compound & symmetry & case & experiment & method & v$_{L}$ (polycrystal) [km/s] & transverse elastic wave velocity in the polycrystal [km/s] & Debye temperature derived from elastic moduli [K] \\
\hline
B2 RuAl & No. 221 & with the lattice vectors of RuSi & - & PET-OMat-S (machine-learned potential) & 7.106 & 3.792 & 541.2 \\
Zn$_{6}$SnO$_{8}$ & No. 225 & - & - & SevenNet-l3i5 (machine-learned potential) & 5.681 & 2.783 & 416.1 \\
Fe3Ni & Pm-3m & on the lattice of Fe3Pd & - & SevenNet-l3i5 (machine-learned potential) & 4.372 & 2.291 & 324.1 \\
Au & - & - & longitudinal speed of sound 3.24 km/s (approximate), transverse speed of sound 1200 m/s (293 K, hard drawn), Debye temperature 170 K (approximate) & EAM (force field) & 3.254 & 1.196 & 157.3 \\
PbSe & Fm-3m & on the lattice of SnSe & unstrained PbSe (Fm-3m): longitudinal speed of sound 3200 m/s (300 K, ultrasonic pulse-echo), transverse speed of sound 1750 m/s, or 1.75 km/s (300 K, ultrasonic pulse-echo), Debye temperature 138 K (200 K, calorimetric) & CHGNet 0.3.0 (machine-learned potential) & 2.789 & 0.735 & 82.40 \\
W$_{3}$Pt & No. 221 & - & - & SevenNet-l3i5 (machine-learned potential) & 4.477 & 1.826 & 244.4 \\
TaCo$_{3}$ & No. 221 & with the lattice vectors of FeCo$_{3}$ & - & PET-OMat-S (machine-learned potential) & 6.513 & 3.497 & 521.8 \\
B2 TiFe & - & - & Debye temperature 529 K (CsCl type, Mossbauer lattice temperature from 78-295 K slope, bare Fe atom mass assumed, 57Fe Mossbauer recoil-free fraction) & PET-OMat-S (machine-learned potential) & 6.791 & 3.745 & 530.0 \\
MgAg$_{3}$ & No. 221 & with the lattice vectors of MgPd$_{3}$ & - & CHGNet 0.3.0 (machine-learned potential) & 4.620 & 1.880 & 253.1 \\
TiSiO4 & F-43m & on the lattice of ZrSiO4 & - & SevenNet-0 (machine-learned potential) & 7.963 & 4.404 & 506.5 \\
altaite (PbTe) & - & - & longitudinal speed of sound 2900 m/s (NaCl type), transverse speed of sound 1610 m/s (300 K, ultrasonic pulse-echo), Debye temperature 136 K (from elastic constants, ultrasonic wave velocity) & PET-OMAD-S (machine-learned potential) & 2.816 & 1.543 & 159.0 \\
NbIr$_{3}$ & No. 221 & - & - & CHGNet 0.3.0 (machine-learned potential) & 4.172 & 1.523 & 207.8 \\